Computed values

Task: estimate the AMSET without the carriers' screening of phonons (r²SCAN's bands fitted to HSE06's, with spin-orbit coupling) result for W₂GaNaO₈ in C2/c, no. 15 (temperature: 900, bands: hse06, carriers: electrons, doping: 19).
Answer: electron mobility at 900 K (AMSET) 0.0 cm²/(V s), second-best-axis μn at 900 K computed with AMSET 0.0 cm²/(V s), ratio of POP to total scattering rate for electrons in the pristine crystal at T = 900 K 98 %, inverse electron lifetime due to polar phonons in the impurity-free crystal at 900 K 884.0 per ps, μe (n = 10¹⁹ cm⁻³, 900 K, AMSET) 0.0 cm²/(V s) and electrical conductivity σ calculated with AMSET for 10¹⁹ cm⁻³ electron doping at 900 K 1 S/cm

Q: What does AMSET without the carriers' screening of phonons (r²SCAN's bands fitted to HSE06's, with spin-orbit coupling) give for ZnMgSeS in P3m1, no. 156?
A: The electron mobility at 900 K (AMSET) is 46 cm²/(V s), the maximum n-type power factor at 900 K (AMSET) is 4.0 μW/(cm K²), the AMSET thermopower at n = 10¹⁹ cm⁻³ and T = 900 K is -230 μV K⁻¹, the maximum figure of merit zT under electron doping at 900 K using an assumed lattice thermal conductivity is 0.28, the second-best-axis μn at 900 K computed with AMSET is 50 cm²/(V s) and the inverse electron lifetime due to polar phonons in the impurity-free crystal at 900 K is 176.9 per ps.

Task: estimate the AMSET without the carriers' screening of phonons (r²SCAN's bands fitted to HSE06's, with spin-orbit coupling) result for SnCaCl₄ in C2/m, no. 12.
Answer: electron mobility at 900 K (AMSET) 1 cm²/(V s), maximum n-type power factor at 900 K (AMSET) 1.2 μW/(cm K²), AMSET thermopower at n = 10¹⁹ cm⁻³ and T = 900 K -491 μV K⁻¹, maximum figure of merit zT under electron doping at 900 K using an assumed lattice thermal conductivity 0.10, second-best-axis μn at 900 K computed with AMSET 0.0 cm²/(V s) and inverse electron lifetime due to polar phonons in the impurity-free crystal at 900 K 2003.5 per ps

Q: What does AMSET without the carriers' screening of phonons (r²SCAN's bands fitted to HSE06's, with spin-orbit coupling) give for Ga₂BiSe₄ in P4/nnc, no. 126?
A: The electron mobility at 900 K (AMSET) is 1 cm²/(V s), the maximum n-type power factor at 900 K (AMSET) is 1.1 μW/(cm K²), the AMSET thermopower at n = 10¹⁹ cm⁻³ and T = 900 K is -514 μV K⁻¹, the maximum figure of merit zT under electron doping at 900 K using an assumed lattice thermal conductivity is 0.10, the second-best-axis μn at 900 K computed with AMSET is 1 cm²/(V s) and the inverse electron lifetime due to polar phonons in the impurity-free crystal at 900 K is 560.8 per ps.

Task: estimate the AMSET without the carriers' screening of phonons (r²SCAN's bands fitted to HSE06's, with spin-orbit coupling) result for Cu2Zn3Sb4O16 in P1.
Answer: electron mobility at 900 K (AMSET) 0.0 cm²/(V s), maximum n-type power factor at 900 K (AMSET) 0.2 μW/(cm K²), AMSET thermopower at n = 10¹⁹ cm⁻³ and T = 900 K -508 μV K⁻¹, maximum figure of merit zT under electron doping at 900 K using an assumed lattice thermal conductivity 0.02, second-best-axis μn at 900 K computed with AMSET 0.0 cm²/(V s) and inverse electron lifetime due to polar phonons in the impurity-free crystal at 900 K 1239.1 per ps

Task: estimate the AMSET without the carriers' screening of phonons (r²SCAN's bands fitted to HSE06's, with spin-orbit coupling) result for InMg₂SbN₄ in Pc, no. 7 (temperature: 900, bands: hse06, carriers: electrons, doping: 19).
Answer: electron mobility at 900 K (AMSET) 58 cm²/(V s), second-best-axis μn at 900 K computed with AMSET 57 cm²/(V s), ratio of POP to total scattering rate for electrons in the pristine crystal at T = 900 K 93 %, inverse electron lifetime due to polar phonons in the impurity-free crystal at 900 K 118.3 per ps, μe (n = 10¹⁹ cm⁻³, 900 K, AMSET) 45 cm²/(V s) and electrical conductivity σ calculated with AMSET for 10¹⁹ cm⁻³ electron doping at 900 K 72 S/cm

Task: estimate the AMSET without the carriers' screening of phonons (r²SCAN's bands fitted to HSE06's, with spin-orbit coupling) result for In₂Mg₂Se₅ in P3̄m1, no. 164.
Answer: electron mobility at 900 K (AMSET) 46 cm²/(V s), maximum n-type power factor at 900 K (AMSET) 2.9 μW/(cm K²), AMSET thermopower at n = 10¹⁹ cm⁻³ and T = 900 K -207 μV K⁻¹, maximum figure of merit zT under electron doping at 900 K using an assumed lattice thermal conductivity 0.22, second-best-axis μn at 900 K computed with AMSET 50 cm²/(V s) and inverse electron lifetime due to polar phonons in the impurity-free crystal at 900 K 197.9 per ps

Task: estimate the AMSET without the carriers' screening of phonons (r²SCAN's bands fitted to HSE06's, with spin-orbit coupling) result for SnHgK₂Se₄ in I4̄2m, no. 121.
Answer: electron mobility at 900 K (AMSET) 10 cm²/(V s), maximum n-type power factor at 900 K (AMSET) 9.7 μW/(cm K²), AMSET thermopower at n = 10¹⁹ cm⁻³ and T = 900 K -439 μV K⁻¹, maximum figure of merit zT under electron doping at 900 K using an assumed lattice thermal conductivity 0.64, second-best-axis μn at 900 K computed with AMSET 6 cm²/(V s) and inverse electron lifetime due to polar phonons in the impurity-free crystal at 900 K 372.4 per ps

Q: What does AMSET without the carriers' screening of phonons (r²SCAN's bands fitted to HSE06's, with spin-orbit coupling) give for Tl₂SiSe₃ in P1̄, no. 2?
A: The electron mobility at 900 K (AMSET) is 3 cm²/(V s), the AMSET thermopower at n = 10¹⁹ cm⁻³ and T = 900 K is -506 μV K⁻¹, the second-best-axis μn at 900 K computed with AMSET is 3 cm²/(V s), the inverse electron lifetime due to polar phonons in the impurity-free crystal at 900 K is 683.8 per ps, the ratio of POP to total scattering rate for electrons in the pristine crystal at T = 900 K is 91 % and the ratio of the maximum n-type power factor along the best axis to the worst-axis power factor at the same carrier concentration (AMSET, 900 K) is 1.8.

Q: What does AMSET without the carriers' screening of phonons (r²SCAN's bands fitted to HSE06's, with spin-orbit coupling) give for Hg₂MgTe₃ in Cc, no. 9?
A: The electron mobility at 900 K (AMSET) is 132 cm²/(V s), the maximum n-type power factor at 900 K (AMSET) is 3.8 μW/(cm K²), the AMSET thermopower at n = 10¹⁹ cm⁻³ and T = 900 K is -151 μV K⁻¹, the maximum figure of merit zT under electron doping at 900 K using an assumed lattice thermal conductivity is 0.28, the second-best-axis μn at 900 K computed with AMSET is 131 cm²/(V s) and the inverse electron lifetime due to polar phonons in the impurity-free crystal at 900 K is 114.3 per ps.

Task: estimate the AMSET without the carriers' screening of phonons (r²SCAN's bands fitted to HSE06's, with spin-orbit coupling) result for Bi₃LaTe₆ in P2₁/m, no. 11.
Answer: electron mobility at 900 K (AMSET) 12 cm²/(V s), maximum n-type power factor at 900 K (AMSET) 4.3 μW/(cm K²), AMSET thermopower at n = 10¹⁹ cm⁻³ and T = 900 K -174 μV K⁻¹, maximum figure of merit zT under electron doping at 900 K using an assumed lattice thermal conductivity 0.30, second-best-axis μn at 900 K computed with AMSET 15 cm²/(V s) and inverse electron lifetime due to polar phonons in the impurity-free crystal at 900 K 216.0 per ps

Task: estimate the AMSET without the carriers' screening of phonons (r²SCAN's bands fitted to HSE06's, with spin-orbit coupling) result for Ga₂ZnGeN₄ in I4̄2m, no. 121.
Answer: electron mobility at 900 K (AMSET) 71 cm²/(V s), maximum n-type power factor at 900 K (AMSET) 5.1 μW/(cm K²), AMSET thermopower at n = 10¹⁹ cm⁻³ and T = 900 K -223 μV K⁻¹, maximum figure of merit zT under electron doping at 900 K using an assumed lattice thermal conductivity 0.34, second-best-axis μn at 900 K computed with AMSET 69 cm²/(V s) and inverse electron lifetime due to polar phonons in the impurity-free crystal at 900 K 103.8 per ps

Q: What does AMSET without the carriers' screening of phonons (r²SCAN's bands fitted to HSE06's, with spin-orbit coupling) give for MgBe2Se3 in Cc?
A: The electron mobility at 900 K (AMSET) is 25 cm²/(V s), the maximum n-type power factor at 900 K (AMSET) is 13.4 μW/(cm K²), the AMSET thermopower at n = 10¹⁹ cm⁻³ and T = 900 K is -353 μV K⁻¹, the maximum figure of merit zT under electron doping at 900 K using an assumed lattice thermal conductivity is 0.59, the second-best-axis μn at 900 K computed with AMSET is 26 cm²/(V s) and the inverse electron lifetime due to polar phonons in the impurity-free crystal at 900 K is 170.6 per ps.

Q: What does AMSET without the carriers' screening of phonons (r²SCAN's bands fitted to HSE06's, with spin-orbit coupling) give for Sr3Ga2O6 in I4/mmm?
A: The electron mobility at 900 K (AMSET) is 6 cm²/(V s), the maximum n-type power factor at 900 K (AMSET) is 2.0 μW/(cm K²), the AMSET thermopower at n = 10¹⁹ cm⁻³ and T = 900 K is -324 μV K⁻¹, the maximum figure of merit zT under electron doping at 900 K using an assumed lattice thermal conductivity is 0.15, the second-best-axis μn at 900 K computed with AMSET is 8 cm²/(V s) and the inverse electron lifetime due to polar phonons in the impurity-free crystal at 900 K is 600.7 per ps.

Task: estimate the AMSET without the carriers' screening of phonons (r²SCAN's bands fitted to HSE06's, with spin-orbit coupling) result for La₂SrO₄ in Fd3̄m, no. 227.
Answer: electron mobility at 900 K (AMSET) 4 cm²/(V s), maximum n-type power factor at 900 K (AMSET) 4.3 μW/(cm K²), AMSET thermopower at n = 10¹⁹ cm⁻³ and T = 900 K -388 μV K⁻¹, maximum figure of merit zT under electron doping at 900 K using an assumed lattice thermal conductivity 0.27, second-best-axis μn at 900 K computed with AMSET 4 cm²/(V s) and inverse electron lifetime due to polar phonons in the impurity-free crystal at 900 K 653.4 per ps

Q: What does AMSET without the carriers' screening of phonons (r²SCAN's bands fitted to HSE06's, with spin-orbit coupling) give for In₂ZnAg₂S₅ in Cm, no. 8?
A: The electron mobility at 900 K (AMSET) is 59 cm²/(V s), the maximum n-type power factor at 900 K (AMSET) is 4.8 μW/(cm K²), the AMSET thermopower at n = 10¹⁹ cm⁻³ and T = 900 K is -229 μV K⁻¹, the maximum figure of merit zT under electron doping at 900 K using an assumed lattice thermal conductivity is 0.34, the second-best-axis μn at 900 K computed with AMSET is 60 cm²/(V s) and the inverse electron lifetime due to polar phonons in the impurity-free crystal at 900 K is 131.1 per ps.